BaNbSb<sub>2</sub> (I4/mmm) by GGA-PBEsol (remark: doubtful) -> average DOS within approximately ±0.2 eV of the Fermi level 0.569 states/eV per atom
Hf2TiCN2 (P-3m1) by TPSS -> average DOS within approximately ±0.2 eV of the Fermi level 0.337 states/eV per atom
HfSe<sub>4</sub>Sn, 2D sheet by GGA-PBE -> average DOS within approximately ±0.2 eV of the Fermi level 0.187 states/eV per atom
CNZr<sub>2</sub> (P4/mmm), biaxially strained by -2.4% in the (001) plane by GGA-PBE -> average DOS within approximately ±0.2 eV of the Fermi level 0.249 states/eV per atom, average Fermi velocity 8.059 10⁵ m/s, E<sub>strain</sub> 27.84 meV atom⁻¹, average in-plane stress (σ<sub>xx</sub> + σ<sub>yy</sub>)/2 (tensile > 0) -15.55 GPa
perovskite-type BGdRh<sub>3</sub>, under uniaxial strain of -3.6% in the [001] direction, other dimensions fixed by GGA-PBE -> average DOS within approximately ±0.2 eV of the Fermi level 0.658 states/eV per atom, spin polarisation of the electronic states near the Fermi level 0.53 %, maximum local spin moment 7.035 μB
Hf3ZrN4 (R-3m) by GGA-PBE -> average DOS within approximately ±0.2 eV of the Fermi level 0.296 states/eV per atom
In<sub>2</sub>SnTe<sub>4</sub> (R-3m) by LDA -> average DOS within approximately ±0.2 eV of the Fermi level 0.357 states/eV per atom
cubic Laves phase V<sub>2</sub>Zr by LDA -> average DOS within approximately ±0.2 eV of the Fermi level 1.698 states/eV per atom
TaP (P-6m2), -2.25% biaxial strain in the (11-20) plane by LDA (VWN) -> average DOS within approximately ±0.2 eV of the Fermi level 0.171 states/eV per atom, average Fermi velocity 4.113 10⁵ m/s
Nb<sub>2</sub>P<sub>4</sub>TaW (Amm2) by revTPSS -> average DOS within approximately ±0.2 eV of the Fermi level 0.311 states/eV per atom
C<sub>3</sub>Ge<sub>2</sub>Si<sub>5</sub> (Cm), ε_[001] = +1.2%, uniaxial by GGA-PBEsol -> average DOS within approximately ±0.2 eV of the Fermi level 0.191 states/eV per atom, uniaxial normal stress (compression negative) 2.679 GPa
Fe<sub>3</sub>Mn<sub>3</sub>Pb<sub>2</sub> (P-6m2), lattice parameters set to Mn<sub>3</sub>Fe<sub>3</sub>Sn<sub>2</sub> values by GGA-PBEsol -> average DOS within approximately ±0.2 eV of the Fermi level 0.736 states/eV per atom, spin polarisation of the electronic states near the Fermi level 35.98 %, maximum local spin moment 1.860 μB
NiW (P4/mmm), biaxially strained by +1.6% in the (001) plane by LDA+SOC -> average DOS within approximately ±0.2 eV of the Fermi level 0.868 states/eV per atom, average Fermi velocity 4.006 10⁵ m/s
P<sub>4</sub>Pb<sub>3</sub>TaZn (P-43m), at 8 GPa by WC -> average DOS within approximately ±0.2 eV of the Fermi level 0.483 states/eV per atom
CdPt3 (Pm-3m), on the lattice of MnPt3 by r2SCAN+rVV10 -> average DOS within approximately ±0.2 eV of the Fermi level 0.794 states/eV per atom, average Fermi velocity 4.939 10⁵ m/s, modulus of rigidity (Hill average) 87.42 GPa, Young's modulus (Voigt–Reuss–Hill average) 240.7 GPa, c<sub>11</sub> 395.2 GPa, c<sub>12</sub> 290.6 GPa
Cu<sub>3</sub>Pd<sub>3</sub>Sn<sub>2</sub> (R-3m), at 16 GPa by GGA-PBE -> average DOS within approximately ±0.2 eV of the Fermi level 0.283 states/eV per atom